Simulation summary

Crystal  Space group  Method  Colour CIELAB (L*)  Colour CIELAB (a*)  Colour CIELAB (b*)  Colour CIELAB (C*)
LaNi2B2  C2/c  DFT-r2SCAN  76  -1  2  3
Mg5Ga3 intermetallic  #65  DFT-r2SCAN  91  -1  -1  1
ZrTi4Zn intermetallic  #123  DFT-r2SCAN  79  2  6  6
MoRhPd2 intermetallic  #160  DFT-r2SCAN  87  0.00  0.00  0.00
Y6GeBi2Te3  #12  r²SCAN+rVV10  66  0.00  0.00  0.00
La2In3Ga  Pmm2  DFT-r2SCAN  72  5  -4  6
palladium aluminum phosphide (Pd5AlP)  #123  DFT-r2SCAN  84  -3  2  4
manganese nickel copper nitride (MnNi2CuN)  #123  DFT-r2SCAN  74  8  5  9
RhPt3Cu2  P4/mmm  DFT-r2SCAN  86  1  3  4
Zr5Al2C3  R-3m  DFT-r2SCAN  72  1  -2  3
Mg12Ag6Al intermetallic  #148  DFT-r2SCAN  93  0.00  0.00  1
AgGaSn2 intermetallic  #123  DFT-r2SCAN  93  -2  0.00  2